With r2SCAN on HSE06 geometries, we obtain for the complex formed by Ca replacing Zr and the O vacancy (CaZr–VO) in monoclinic zirconium dioxide (charge +1, spin 1/2, on the O site with 3 Zr at a mean 2.09 Å, about C1 symmetry, nucleus: Zr with 7 O at 2.05 to 2.25 Å, 2.25 Å from the atom with the most spin) (remark: this charge is never the stable one; the isotropic part lacks core polarization; in a test radical the isotropic part was over 25% off the all-electron value) a ⁹¹Zr anisotropic hyperfine coupling constant b (A∥ = a + 2b) of 0.41 MHz.